Calculated properties

1. underdense amorphous InGaZnO$_4$ of density 5.24 g/cm³, O atom (bonded to 2 Ga and 1 Zn; 2.94 Å from the defect) at an O vacancy holding one H (charge +1; as H on metal; the missing O was bonded to 2 Ga and 2 Zn; nearest metals Ga at 1.8 Å, Ga at 1.9 Å, Zn at 2.6 Å, Zn at 3.3 Å and Zn at 3.6 Å): LAK on r²SCAN geometries (remark: such values missed their lab check; a learned potential made the glass) ¹⁷O quadrupolar coupling constant C_Q 4.77 MHz
2. reaction RhH(PF3)4(g) + 2 SiH3Cl(g) → RhSi(s) + 4 PF3(g) + SiCl2(g) + 7/2 H2(g): rev-vdW-DF2 (remark: this method missed its lab check, putting depositions too far uphill) reaction energy (electronic) 1.41 eV, free energy change of the reaction at 200 °C, 1 bar of each gas -2.62 eV, free energy change of the reaction at 300 °C, 1 bar of each gas -3.37 eV, free energy change of the reaction at 400 °C, 1 bar of each gas -4.12 eV
3. magnesium monoxide (No. 225), Mg vacancy defect (Vac$_{\mathrm{Mg}}$), charge -1, spin 1/2, about C4v symmetry, nucleus: Mg with 6 O at 2.02 to 2.15 Å, 2.15 Å from the atom with the most spin, mean of 4 alike: DD-PBE0 on HSE06 geometries (remark: HSE06, which gave the structure, may spread the hole too far; the isotropic part lacks core polarization) ²⁵Mg Fermi contact term a$_{iso}$ 2.06 MHz, anisotropic ²⁵Mg hyperfine coupling constant b (A∥ = a + 2b) -0.25 MHz
4. gas-phase dissociation (SiMe2O)3 → C6H17O3Si3 (SMILES [CH2][Si]1(C)O[Si](C)(C)O[Si](C)(C)O1) + H, parent molecule: hexamethylcyclotrisiloxane: r²SCAN-D4//ωB97X-D3(BJ) (remark: not checked against measurements) BDE at 0 K 4.14 eV